First-principles data

rev-vdW-DF2 predicts that an ordered monolayer of the alkyne C14H26 (R-C≡CH → RCC* + ½ H2, R = dodecyl) on clean molybdenum (110) surface (surface density 4.09 molecules per nm², 2 in each cell) has a tail gauche bond count of 0 per cell, an average number of bonds formed with the substrate of 6 per molecule and a mean bond length between adsorbate C and surface Mo of 2.22 Å.

rev-vdW-DF2 gives an ordered monolayer of the phosphonic acid C12H27O3P (R-PO(OH)2 → RPO3H* + H*, R = dodecyl, H* on a surface anion) on bare m-WO3(001) surface (surface density 1.84 molecules per nm², 1 in each cell) (remark: protons moved, so the layer isn't quite the equation's product) a tail gauche bond count of 0 per cell, an average number of bonds formed with the substrate of 1 per molecule and a bond distance between the adsorbate O and the surface W of 2.12 Å.

rev-vdW-DF2 gives an ordered monolayer of the thiol C10H5F17S (R-SH → RS* + H*, R = 1H,1H,2H,2H-perfluorodecyl, H* on a surface anion) on TiO2 (anatase, (101) surface, no adsorbates) (surface density 3.45 molecules per nm², 2 in each cell) (remark: protons moved, so the layer isn't quite the equation's product) a tail gauche bond count of 0 per cell, an average number of bonds formed with the substrate of 1 per molecule and a mean bond length between adsorbate S and surface Ti of 2.60 Å.

rev-vdW-DF2 predicts that an ordered monolayer of the sulfonic acid C8H18O3S (R-SO3H → RSO3* + H*, R = octyl, H* on a surface anion) on bare m-HfO2(001) surface (surface density 2.53 molecules per nm², 2 in each cell) (remark: includes a rearrangement of the surface) has a tail gauche bond count of 0 per cell, an average number of bonds formed with the substrate of 2 per molecule and a mean bond length between adsorbate O and surface Hf of 2.20 Å.

rev-vdW-DF2 predicts that an ordered monolayer of the alkene C20H40 (Si-H* + R-CH=CH2 → Si-CH2CH2R*, R = octadecyl) on Si(111), with one H on each top Si atom (3.13 molecules per nm², 2 per cell) has a tail gauche bond count of 0 per cell, an average number of bonds formed with the substrate of 1 per molecule and a mean bond length between adsorbate C and surface Si of 1.92 Å.

rev-vdW-DF2 gives an ordered monolayer of the thiol C11H24OS (R-SH → RS* + ½ H2, R = 11-hydroxyundecyl) on clean tungsten (110) surface (surface density 3.54 molecules per nm², 1 in each cell) a tail gauche bond count of 0 per cell, an average number of bonds formed with the substrate of 3 per molecule and a mean bond length between adsorbate S and surface W of 2.49 Å.

rev-vdW-DF2 gives an ordered monolayer of the carboxylic acid C9H18O2 (R-COOH → RCOO* + ½ H2, R = octyl) on clean copper (111) surface (surface density 5.21 molecules per nm², 2 in each cell) a tail gauche bond count of 0 per cell, an average number of bonds formed with the substrate of 2 per molecule and a mean bond length between adsorbate O and surface Cu of 2.00 Å.

rev-vdW-DF2 gives an ordered monolayer of the thiol C4H10S (R-SH → RS* + ½ H2, R = butyl) on bare Ag(111) (5.56 molecules per nm², 2 per cell) (remark: without the metal adatoms that real thiolates bind) a tail gauche bond count of 0 per cell, an average number of bonds formed with the substrate of 3 per molecule and a mean bond length between adsorbate S and surface Ag of 2.64 Å.

rev-vdW-DF2 gives an ordered monolayer of the aminosilane C22H49NSi (O-H* + R-SiMe2(NMe2) → O-SiMe2R* + HNMe2, R = octadecyl) on (0001)-oriented α-Al2O3 with a hydroxylated surface (15.3 bridging OH sites/nm²) (surface density 2.56 molecules per nm², 2 in each cell) a tail gauche bond count of 0 per cell, an average number of bonds formed with the substrate of 1 per molecule and a mean bond length between adsorbate Si and surface O of 1.67 Å.

rev-vdW-DF2 gives an ordered monolayer of the aminosilane C22H49NSi (O-H* + R-SiMe2(NMe2) → O-SiMe2R* + HNMe2, R = octadecyl) on 4H-SiC(0001), with one OH on each top Si atom (surface density 2.44 molecules per nm², 1 in each cell) (remark: on the hexagonally stacked one of this polytype's two terraces) a tail gauche bond count of 0 per cell, an average number of bonds formed with the substrate of 1 per molecule and a bond distance between the adsorbate Si and the surface O of 1.68 Å.

rev-vdW-DF2 gives an ordered monolayer of the aminosilane C10H16F9NSi (O-H* + R-SiMe2(NMe2) → O-SiMe2R* + HNMe2, R = 1H,1H,2H,2H-perfluorohexyl) on (101) surface of α-cristobalite SiO2 with a single-silanol density of 4.9 nm⁻² (surface density 2.45 molecules per nm², 2 in each cell) a tail gauche bond count of 0 per cell, an average number of bonds formed with the substrate of 1 per molecule and a mean bond length between adsorbate Si and surface O of 1.69 Å.

rev-vdW-DF2 predicts that an ordered monolayer of the thiol C12H26S (R-SH → RS* + H*, R = dodecyl, H* on a surface anion) on pristine (111) face of Cu2O (surface density 3.23 molecules per nm², 1 in each cell) (remark: a non-stoichiometric surface may be more stable; includes a rearrangement of the surface) has a tail gauche bond count of 0 per cell, an average number of bonds formed with the substrate of 2 per molecule and a mean bond length between adsorbate S and surface Cu of 2.18 Å.